Computed values

Compound; Case; Functional; Remark; Core-level C 1s binding energy (from the vacuum level of the adsorbate-free surface, calibrated to one measured line) [eV]
a-SiO2 with OH coverage of 4.1 nm⁻²; "C atom (in C2H8NSi; bonded to 3 H and C) of the adsorbed product of the step O-SiH2(NEt2)* → O-SiH2(NHEt)* + CH2=CH2 (earlier: SiH2(NEt2)2 binds at O-H and loses NEt2 as HNEt2), areal coverage of 0.69 per square nanometer"; r²SCAN ΔSCF on r²SCAN+rVV10 geometries; "its lab check passed, but had no case like this; one small patch, and a learned potential made the glass; the surface is metastable, as it has a lower form; the product may have lower forms"; 290.14
hydroxylated α-Al2O3(0001) slab carrying 15.3 bridging OH groups per square nanometer of surface; "C atom (in a molecule with no bond to the surface; bonded to 2 H, N and C) of intact adsorbed (3-aminopropyl)triethoxysilane, areal coverage of 0.73 per square nanometer"; PBEsol ΔSCF on r²SCAN+rVV10 geometries; its lab check passed, but had no case like this; 290.66